DFT results

- thermal ALD of Ru on Ru(0001) from Ru(EtCp)(dmpd), then O2, then CH3OH, doses: 10 Pa for 2 s then 100 Pa for 10 s then 100 Pa for 10 s, with 5 s purges, dmpd: 2,4-dimethylpentadienyl: a mean-field microkinetic model on rev-vdW-DF2 (worse than guessing on published processes) (remark: this model missed its lab check; the model has no sink for the precursor's carbon, so any that stays limits growth; no growth of Ru; that may be false, as this functional puts deposition too far uphill) net Ru GPC at 200 °C 0.11 atoms/nm²